First-principles data

Ni3(AsO4)2 (P-1); r2SCAN+U shifted to the HSE06 gap; photon energy at which the direct absorption coefficient reaches 1 μm⁻¹: 4.64 eV; calculated absorption threshold measured from the band-gap energy: 0.54 eV; photon energy at which the direct absorption coefficient reaches 10 μm⁻¹: 4.92 eV; 589 nm absorption coefficient due to k-conserving transitions: 0.00 per μm; ideal solar cell efficiency for a 0.5 μm thick absorber with direct absorption only: 0.0 %
SrMgPd$_4$Sb$_2$ (R-3m, #166); DFT (r2SCAN); intensity reflection coefficient at 450 nm: 38 %; intensity reflection coefficient at 550 nm: 58 %; intensity reflection coefficient at 633 nm: 54 %; intensity reflection coefficient at 650 nm: 54 %
BaPd$_2$SnAs (I4/mmm, #139); DFT (r2SCAN); plasma energy: 4.30 eV; root-mean-square Fermi velocity: 6.64 ×10⁵ m/s; ρλ: 18.4 ×10⁻¹⁶ Ω m²; min. plasma freq.: 2.92 eV; largest principal value of ω$_p$: 4.85 eV; figure of merit ρλ along the optimal transport axis: 14.7 ×10⁻¹⁶ Ω m²
Rh$_4$IrPt$_7$ (P-3m1, #164); DFT (r2SCAN); worst-axis ρ$_{0λ}$: 6.23 ×10⁻¹⁶ Ω m²